Compound	Space group	Case	Method	Remark	Result
AlGaSb2	P-4m2	substitutional strontium impurity at the aluminum site (Sr(Al)), alloy with ordered site occupancies	DD-RSH-CAM	a further charge may be stable; this method missed its lab check	highest thermodynamically stable charge state 0.00 e; lowest stable charge state -1 e
the gas-phase protolysis Pt(NH2)F5 + NH3 → Pt(NH2)2F4 + HF	-	-	transition-state theory with Eckart tunneling on r²SCAN-D4//ωB97X-D3(BJ)	the same calculation in ωB97M-V missed its lab check on rates; needs a change of spin, so may be far slower; overstated, as the saddle lies below the reactants; a path in another spin may be far faster; strong spin-orbit coupling is left out	log10 of the high-pressure-limit rate constant (cm³ molecule⁻¹ s⁻¹) for the triplet pathway at 100 °C -17.8; log10 of the high-pressure-limit rate constant (cm³ molecule⁻¹ s⁻¹) for the triplet pathway at 200 °C -16.6; log10 of the high-pressure-limit rate constant (cm³ molecule⁻¹ s⁻¹) for the triplet pathway at 300 °C -15.8; log10 of the high-pressure-limit rate constant (cm³ molecule⁻¹ s⁻¹) for the triplet pathway at 400 °C -15.2
amorphous InGaZnO4 with a surface OH density of 6.9 nm⁻²	-	band of the O-H stretch of hydrogen-bonded OH bonded to Al and In (one mode per cell) at the reacting site after the step O-AlCl2* + H2O → O-AlCl(OH)* + HCl (earlier: AlCl3 monomer binds at O-H and loses Cl as HCl), simulation cell of 1.2 nm²	r²SCAN+rVV10	such values missed their lab check in r2SCAN+rVV10; one small patch, and a learned potential made the glass; noisy force constants; the product may have lower forms	vibrational frequency in the harmonic approximation 3307 1/cm; harmonic wavenumber after deuteration (H → D) 2409 1/cm
hydroxylated bixbyite In2O3(111), with 3.4 bridging OH per nm²	-	reaction OH* + HCOOH → O2CH* + H2O (surface group's replacement), 1.78 nm² cell	rev-vdW-DF2//r²SCAN+rVV10	not checked against measurements; no saddle was found; the barrier from the intact adsorbed state is unknown; the product isn't quite the equation's	energetic span of the reaction path, desorption included (largest rise from any state to a later one) 0.56 eV
NbC	Fm-3m	Sc on Nb's site, rich limits set by the pure elements or spontaneous vacancies, ignoring other compounds	optB86b-vdW on r²SCAN geometries	not checked against measurements	dissolution energy of Sc from bulk Sc (Nb-rich) -2.00 eV; dissolution energy of Sc from bulk Sc (C-rich) -2.13 eV
gaseous MoBr(CO)4	-	name: bromotetracarbonylmolybdenum	binary-encounter-Bethe (BEB) theory on G0W0 levels//ωB97X-D3(BJ)	not checked against measurements	total cross section for ionization by electron impact at 70 eV 21.6 Å²; total cross section for ionization by electron impact at 100 eV 21.4 Å²; total cross section for ionization by electron impact at 200 eV 17.5 Å²; total cross section for ionization by electron impact at 500 eV 10.5 Å²; total cross section for ionization by electron impact at 1000 eV 6.46 Å²
bare θ-TaN(0001), ending in Ta	-	surface Ta atom (bonded to 3 N, and to 2 C and 2 O of the adsorbate; 0.1 Å above the adsorbate-free surface's top heavy atom) beside reacted Mo(CO)6 (split into C5MoO5 (on Ta) and CO (on Ta)), θ = 1.12 nm⁻²	PBEsol ΔSCF on r²SCAN+rVV10 geometries	its lab check passed, but had no case like this; the surface is metastable, as it has a lower form; its calibration, in a metal, may not carry over; other products may be lower	Ta 4f7/2 core-level binding energy relative to E_F (calibrated against one experimental peak) 23.15 eV
neutral hydrolysis of the Si–H bond of SiGe in aqueous media (cluster model: SiH(GeH3)(OH)–H)	-	associative mechanism, in pure water, 3 extra water molecules treated explicitly	B3LYP-D4/C-PCM	this method missed its lab check	increase in Gibbs energy at 25 °C across the pair of points setting the barrier in ωB97M-V 113.3 kJ/mol